First-principles data

Task: estimate the vdW-DF result for the (11-20) surface of Al2BPAs2 in P3m1 (9.4 Å thick film).
Answer: EA 4.2 eV

Q: What does LDA give for Pb3Sn2SeTe4 in I4/mmm (remark: without LO-TO splitting)?
A: The highest-frequency Γ mode without LO–TO splitting is 118 cm^-1.

Q: What does PET-MAD-S 1.6 (machine-learned potential) give for the (110) surface of Nb3Ag2 in I4/mmm (4.7 Å thick film)?
A: The E_surf is 1.7 J/m².

Task: estimate the r2SCAN result for Al5P2AsSb2 in Imm2.
Answer: CBM effective mass 0.34 m_e

Task: estimate the vdW-DF-cx result for Cd substituting for Ag (next to 12 Ag) in NiAg7 in Fm-3m (1 in 28) (remark: doubtful: it includes the strain energy of another functional's geometry).
Answer: substitution energy -0.2 eV

Task: estimate the PBEsol result for ordered InAs0.4Sb0.6 in Imm2.
Answer: frequency of the lowest Γ-point optical mode (negative values denote imaginary frequencies) 34.85 cm^-1

Q: What does WC give for RhPt4Cu7 in P-3m1?
A: The average DOS within approximately ±0.4 eV of the Fermi level is 0.572 states/eV per atom.

Task: estimate the r2SCAN result for CuAuAg7 in P312.
Answer: ΔEf 0.0 eV per atom

Task: estimate the M06-SX result for Li incorporated on the K sublattice in RbKHgTe in F-43m (1 out of 8).
Answer: calculated largest Eg near the Fermi energy 2.310 eV and calculated electronic gap between occupied and empty levels 2.310 eV

Task: estimate the PBEsol result for a neutral Se-site vacancy (next to 1 Ta and 2 W) in a sheet of TaWS2Se2 (36-atom supercell, elemental reference states) (remark: doubtful: the cell isn't fully relaxed).
Answer: defect formation enthalpy ΔHf 2.7 eV

Q: What does HSE06 give for Cd4MgHgZn2Te8 in Imm2?
A: The ΔE_mix vs. Amm2 Cd2HgZnTe4 and Amm2 Cd2MgZnTe4 is 0.572 meV atom⁻¹.

Q: What does mTASK give for a neutral Zr antisite on the Co site in ZrCoCu4 in F-43m (24-atom simulation cell)?
A: The average DOS within approximately ±0.4 eV of the Fermi level is 0.541 states/eV per atom, the spin polarisation in the vicinity of the Fermi level is 22.46 % and the largest atomic spin magnetic moment is 2.027 μB.

Task: estimate the PBEsol result for P incorporated on the As sublattice in NaCl-type neptunium monoarsenide (1 out of 16).
Answer: average DOS within approximately ±0.4 eV of the Fermi level 3.134 states/eV per atom, spin polarisation in the vicinity of the Fermi level 89.88 %, total spin moment ms of the cell 60.8 μB and largest atomic spin magnetic moment 3.366 μB

Q: What does r2SCAN give for a neutral O-site vacancy (3-fold site) in YWO4 in Cmmm (24-atom simulation cell)?
A: The average DOS within approximately ±0.4 eV of the Fermi level is 0.245 states/eV per atom.

Task: estimate the MACE-MPA-0 (machine-learned potential) result for MoMnFeAl in F-43m.
Answer: ΔEf -0.2 eV per atom

Q: What does MACE-MPA-0+D3(BJ) (machine-learned potential) give for Ir incorporated on the Nb sublattice in La3NbO7 in Cmcm (1 out of 4)?
A: The substitution energy is 7.0 eV.